Simulation summary

compound	symmetry	system	theory	remark	result
Ru5PdGa6	C2/m	Pb substituting for Ga (next to 6 Ga, 1 Pd and 7 Ru), 1 in 12	HSE06	-	average DOS within approximately ±0.4 eV of the Fermi level 0.274 states/eV per atom
Cd3Zn3SSe5	#1	neutral sulfur self-interstitial (S_{i}), supercell size: 24 atoms	MS2	-	calculated largest energy gap near the Fermi level 0.945 eV; calculated occupied-unoccupied gap 0.945 eV
(010)-oriented In4GaAs4Sb surface	#8	thickness t = 4.3 Å	r²SCAN	-	calculated minimum direct band gap 1.891 eV
(001)-oriented intermetallic TiTa6W5 surface	#71	thickness t = 20.5 Å	HSE06	-	average DOS within approximately ±0.2 eV of the Fermi level 0.704 states/eV per atom
Hf7Nb13MoW7C21	#146	-	rev-vdW-DF2	-	average DOS within approximately ±0.4 eV of the Fermi level 0.344 states/eV per atom
rhodium manganese telluride RhMn3Te8	#166	isolated sheet, thickness 1 layer	r2SCAN+rVV10	-	avg. NN distance r_NN 2.667 Å; separation of the outermost nuclei along the surface normal 3.133 Å; a-axis lattice constant 7.543 Å
intermetallic PtCu4Ga	#164	-	SG4	doubtful: it includes the strain energy of another functional's geometry	E_f -0.17 eV per atom
(100)-oriented intermetallic Fe3Ir surface	#59	thickness t = 4.0 Å	HISS	-	calculated energy gap 0.00 eV
SrRhAs	P63/mmc	(11-20) surface, 6.2 Å film	r²SCAN	-	avg. NN distance r_NN 2.641 Å; z_max − z_min of the slab's atomic positions 4.209 Å; closest atom–atom distance 2.273 Å
HfPd9Sn2	P4/mmm	-	MS1	-	average DOS within approximately ±0.4 eV of the Fermi level 0.306 states/eV per atom
(100)-oriented K2HOBr surface	#11	thickness t = 6.3 Å	PBEsol	-	calculated minimum direct band gap 3.360 eV
(11-20)-oriented In3Al2N4As surface	#160	thickness t = 5.3 Å	SCAN+rVV10	doubtful: it includes the strain energy of another functional's geometry	surface energy 1.27 J m⁻²
intermetallic IrRu4Ni3	#10	-	LDA	-	average DOS within approximately ±0.4 eV of the Fermi level 1.344 states/eV per atom
Li2PbGeSe4	I-42m	(100) surface, 10.3 Å film	optB86b-vdW	-	calculated minimum direct band gap 1.690 eV
Pt3SeS5	#8	isolated sheet, thickness 1 layer	rev-vdW-DF2	doubtful	conduction band minimum below the vacuum level 4.41 eV
intermetallic BaAu3Ga2	#191	neutral gallium on the barium site (Ga_{Ba}), 36-atom host supercell, chemical potentials taken from the elemental phases	HSE06	doubtful: it includes the strain energy of another functional's geometry	E_form 2.16 eV
(001)-oriented intermetallic Ag2Al surface	#15	thickness t = 11.5 Å	r2SCAN+SOC	-	average DOS within approximately ±0.2 eV of the Fermi level 0.283 states/eV per atom
iridium germanide IrGe2	#12	neutral germanium vacancy (V_{Ge}) (site 2 of 3), supercell size: 36 atoms	PBEsol	doubtful	average DOS within approximately ±0.4 eV of the Fermi level 0.393 states/eV per atom
PdCuGaO4	Imma	Sn substituting for Pd, 1 in 4	r²SCAN	-	substitution energy E_sub -3.06 eV
zirconium platinum selenide ZrPt2Se6	#164	hafnium on the zirconium site (Hf_{Zr}), substitution level 1/4	rev-vdW-DF2	-	substitution energy E_sub 0.09 eV
intermetallic W6Fe7	#166	-	PBEsol	doubtful	total magnetic moment per atom 0.29 μB per atom
LiNO3	#15	fluorine on the oxygen site (F_{O}), substitution level 1/18	LDA	doubtful: it includes the strain energy of another functional's geometry	substitution energy E_sub 0.34 eV
zirconium sulfide ZrS2	#166	-	LDA	-	effective mass of electrons 0.42 m_0
uranium copper silicide UCu2Si2	#129	neutral copper on the uranium site (Cu_{U}), 30-atom host supercell, chemical potentials taken from the elemental phases	MACE-MPA-0 (machine-learned potential)	-	E_form 2.32 eV